DFT results

diamond cubic Si (space group Fd-3m), B on Si's site next to a vacancy of Si, charge 0, spin 1/2, about Cs symmetry, nucleus: Si with 3 Si at 2.34 Å, with the most spin; DD-PBE0 on HSE06 geometries (remark: the isotropic part lacks core polarization); ²⁹Si isotropic hyperfine coupling constant -248 MHz; anisotropic ²⁹Si hyperfine constant b (A∥ = a + 2b) -51.2 MHz
4H-SiC (space group P63mc), F on C's site next to a vacancy of Si, 4H polytype, charge 0, spin 1/2, on the hexagonal site of C and the quasi-cubic site of Si, about C1 symmetry, nucleus: Si with 4 C at 1.83 to 1.90 Å, 1.83 Å from the atom with the most spin, the highest in isotropic coupling's size of 3 such; r2SCAN on HSE06 geometries (remark: the isotropic part lacks core polarization); ²⁹Si isotropic hyperfine coupling constant 30.7 MHz; anisotropic ²⁹Si hyperfine constant b (A∥ = a + 2b) 0.90 MHz
orthorhombic N$_2$OSi$_2$ (space group Cmc2$_1$), pair made of a C-for-N substitution and H in an interstitial position, charge -1, spin 1/2, about C1 symmetry, nucleus: Si with 1 O at 1.63 Å, 2 N at 1.73 to 1.75 Å and 1 C at 1.77 Å, 2.65 Å from the atom with the most spin; r2SCAN on HSE06 geometries (remark: this charge is never the stable one; the isotropic part lacks core polarization); ²⁹Si isotropic hyperfine coupling constant 9.88 MHz; anisotropic ²⁹Si hyperfine constant b (A∥ = a + 2b) -2.61 MHz
α-quartz O$_2$Si (space group P3$_2$21), pair made of a C-for-O substitution and a Mg-for-Si substitution, charge -1, spin 1/2, about C1 symmetry, nucleus: Si with 3 O at 1.63 to 1.65 Å and 1 C at 1.79 Å, 1.79 Å from the atom with the most spin; r2SCAN on HSE06 geometries (remark: the isotropic part lacks core polarization); ²⁹Si isotropic hyperfine coupling constant 47.9 MHz; anisotropic ²⁹Si hyperfine constant b (A∥ = a + 2b) -5.77 MHz
β-N$_4$Si$_3$ (space group P6$_3$/m), pair made of a C-for-Si substitution and a P-for-Si substitution, charge 0, spin 1/2, about C1 symmetry, nucleus: Si with 4 N at 1.72 to 1.76 Å, 2.73 Å from the atom with the most spin; DD-PBE0 on HSE06 geometries (remark: the isotropic part lacks core polarization); ²⁹Si isotropic hyperfine coupling constant -48.6 MHz; anisotropic ²⁹Si hyperfine constant b (A∥ = a + 2b) -2.56 MHz
zircon-type HfO$_4$Si, Hf vacancy, charge +1, spin 1/2, about C1 symmetry, nucleus: Si with 4 O at 1.60 to 1.70 Å, 1.7 Å from the atom with the most spin; r2SCAN on HSE06 geometries (remark: the state is in doubt; the isotropic part lacks core polarization); ²⁹Si isotropic hyperfine coupling constant 32.9 MHz; anisotropic ²⁹Si hyperfine constant b (A∥ = a + 2b) -0.84 MHz
zinc-blende Si$_{0.5}$Ge$_{0.5}$, Cu in an interstitial position, an ordered alloy, charge 0, spin 1/2, about Td symmetry, nucleus: Si with 4 Ge at 2.41 to 2.44 Å and 1 Cu at 2.45 Å, 2.45 Å from the atom with the most spin, mean of 4 alike; r2SCAN on HSE06 geometries (remark: probably depends on the cell's size; the isotropic part lacks core polarization); ²⁹Si isotropic hyperfine coupling constant -30.3 MHz; anisotropic ²⁹Si hyperfine constant b (A∥ = a + 2b) 0.18 MHz